Computed values

In₂GaPAs₂ (Imm2), Cd_{In} defect (next to 4 As), sublattice concentration 1/10
functional: DFT-PBE
remark: doubtful
total magnetization of the cell: 0.223 Bohr magnetons
largest atomic spin magnetic moment: 0.021 Bohr magnetons

SnGeSi2O8 (Imm2), neutral Si vacancy (site 1 of 2), 36-atom cell
functional: PBE+D3
remark: doubtful: the moment doesn't fit the electron count, so bands are partly filled on this k-mesh
total magnetization of the cell: 3.778 Bohr magnetons
largest atomic spin magnetic moment: 0.447 Bohr magnetons